Formula & Symmetry & Case & Method & Result \\
\hline
ScPd & Pm-3m & Au substituting for Pd, 1 in 16 & PBEsol & substitution energy 0.16 eV \\
ordered In0.5Ga0.5Bi (110) surface & I-42d & 9.2 Å thin film & HSE06 & ionization potential 4.35 eV \\